PBE predicts that Hg3SSeTe [#156] (using the Cd3SSeTe cell parameters) (remark: doubtful: the k-mesh, or the interpolation on it, may be too coarse) has a shear modulus (VRH average) of 10.37 GPa, a modulus of elasticity (Hill average) of 28.98 GPa, an elastic constant C11 of 63.51 GPa, an elastic constant C12 of 41.75 GPa, a Voigt-Reuss-Hill Poisson ratio ν_VRH of 0.397 and a polycrystalline longitudinal sound velocity of 2.821 km s⁻¹.
revPBE gives ordered Hf0.5Ti0.5Si2 [#38] (+0.75% [100] uniaxial strain) an average DOS within approximately ±0.2 eV of the Fermi level of 0.243 states/eV per atom, a strain energy per atom of 0.607 meV/atom and an applied uniaxial stress (σ > 0 for tension) of 1.708 GPa.
BLYP+D3 predicts that InGaAl2O6 [#146] (R3-type order, 88% pairs of dissimilar atoms) (remark: doubtful: it includes the strain energy of another functional's geometry) has a formation energy per atom of -2.51 eV/atom.
MACE-MPA-0 (machine-learned potential) predicts that L11 PtCu [#166] has a total energy with respect to the Cmmm structure of -70.25 meV/atom.
PBE+D2 predicts that Ca2H2ClBr [P4mm] has a conduction-band effective mass of 0.69 mₑ.
vdW-DF-cx gives Sc2RuFeO6 [#146] a total magnetic moment per atom of 0.40 μB per atom.
PBE gives YSc2N3 [#164] (-1.6% [1-100] uniaxial strain) an average transverse strain of 0.331 %.
PBEsol gives SbGaB2N4 [#38] a cell volume per atom of 9.8 Å³ per atom.
PBE gives SrRuO3 (SRO) [#63] (remark: doubtful) an average DOS within approximately ±0.2 eV of the Fermi level of 0.527 states/eV per atom.
PBE predicts that Pt2Hg2O7 [Fd-3m] has a cell volume per atom of 12.4 Å³ per atom.
PBE+D3(BJ) gives Sb8Te3Se9 [Pm] (remark: doubtful) a conduction-band effective mass of 0.14 mₑ.
PBE gives Ni4As3Bi [#25] a formation energy per atom of -0.19 eV/atom.
PBEsol predicts that Si3Sb4 [P63/m] (-3% uniaxial strain along [1-100]) has a c-axis length of 4.365 angstrom, a crystallographic density Dx of 4.370 g/cc, an average nearest-neighbor distance ⟨dNN⟩ of 2.615 angstrom, a shortest center-to-vertex distance in the Si coordination polyhedron of 2.596 angstrom, a first-shell Si bond distance (max.) of 2.667 angstrom and an average transverse strain of 0.855 %.
PBEsol gives B2 NiMn (uniaxial [111] strain of -4.5%, laterally clamped) an average DOS within approximately ±0.2 eV of the Fermi level of 0.858 states/eV per atom, a Fermi velocity averaged over the Fermi surface of 3.248 10⁵ m/s, an electron spin polarization in an energy window around EF of -50.10 %, a maximum local spin moment of 3.256 μB, a strain energy per atom of 29.80 meV/atom and an applied uniaxial stress (σ > 0 for tension) of -18.78 GPa.
PBE+D3(BJ) gives WS3 (tungsten trisulfide) [#221] a cell volume per atom of 25.1 Å³ per atom.
PBEsol gives ScTiInC [#187] a cell volume per atom of 16.1 Å³ per atom.